First-principles data

C5H8N4O4 (Cc), at 6 GPa / r²SCAN+D3(BJ) / directional harmonic mean hole mass ⟨1/mh*⟩⁻¹: 2.323 m_0
cubic In₂MnZnF₆ (Fm3̄m, #225), -2% uniaxial strain along [110] / r²SCAN / magnetic moment per atom: 0.50 μ_B/atom
orthorhombic Rb₂Ag₂ZrSe₄ (C222, #21) / r²SCAN / median optical transition energy: 5.380 eV
monoclinic Sr₂CuPBi (P2₁/m, #11) / HISS / theoretical band gap: 0.00 eV